Simulation summary

When RaSr2Se3 (space group P-3m1) is calculated with PET-MAD-S 1.6 (machine-learned potential), the Hill shear modulus is 25.45 GPa, the E<sub>VRH</sub> is 62.97 GPa, the C11 is 71.23 GPa, the C12 is 22.05 GPa, the C13 is 26.14 GPa and the C33 is 68.03 GPa.
We ran SevenNet-0+D3(BJ) (machine-learned potential) on Ga1 Na3 O8 P2 (space group No. 12) and found that its Hill shear modulus is 46.56 GPa, its E<sub>VRH</sub> is 119.0 GPa, its Poisson's ratio from the Hill-averaged bulk and shear moduli is 0.278, its polycrystalline longitudinal sound velocity is 6.573 km/s, its polycrystalline shear wave velocity is 3.647 km/s and its elastic-constant Debye temperature T<sub>D</sub> is 541.6 K.
We ran PET-OMat-S (machine-learned potential) on Cu2 Rh1 Zn4 (space group No. 139) and found that its Hill shear modulus is 50.02 GPa, its E<sub>VRH</sub> is 130.2 GPa, its C11 is 175.3 GPa, its C12 is 59.82 GPa, its C13 is 93.26 GPa and its C33 is 142.6 GPa.
When Al1 Cu2 La1 (space group No. 194) is calculated with PET-OMat-S (machine-learned potential), the Hill shear modulus is 29.03 GPa, the E<sub>VRH</sub> is 76.54 GPa, the C11 is 132.9 GPa, the C12 is 51.78 GPa, the C13 is 49.16 GPa and the C33 is 83.21 GPa.
We ran MACE-MPA-0 (machine-learned potential) on Ti2Cr2C3 (space group C2/m) and found that its Hill shear modulus is 115.2 GPa, its E<sub>VRH</sub> is 287.8 GPa, its Poisson's ratio from the Hill-averaged bulk and shear moduli is 0.249, its polycrystalline longitudinal sound velocity is 7.945 km/s, its polycrystalline shear wave velocity is 4.594 km/s and its elastic-constant Debye temperature T<sub>D</sub> is 699.0 K.
We ran DFT-PBEsol on HfZrGe2O8 (space group I-4) and found that its Hill shear modulus is 95.75 GPa, its E<sub>VRH</sub> is 252.2 GPa, its highest Γ-point phonon frequency of the simulation cell is 768.1 cm^-1, its excess enthalpy over a mechanical mixture of I41/a ZrGeO<sub>4</sub> and I41/a HfGeO<sub>4</sub> is 0.361 meV atom⁻¹, its Poisson's ratio from the Hill-averaged bulk and shear moduli is 0.317 and its polycrystalline longitudinal sound velocity is 6.999 km/s.
We ran PET-MAD-S 1.6 (machine-learned potential) on Al1 As4 In4 Sb1 (space group No. 160) and found that its Hill shear modulus is 24.27 GPa, its E<sub>VRH</sub> is 63.31 GPa, its C11 is 92.27 GPa, its C12 is 37.78 GPa, its C13 is 31.70 GPa and its C33 is 98.73 GPa.
When Cd1 Mn1 O3 Zn1 (space group No. 164) is calculated with SevenNet-l3i5 (machine-learned potential) (remark: not the ground state), the Hill shear modulus is 43.67 GPa, the E<sub>VRH</sub> is 118.8 GPa, the C11 is 195.8 GPa, the C12 is 115.3 GPa, the C13 is 106.1 GPa and the C33 is 237.4 GPa.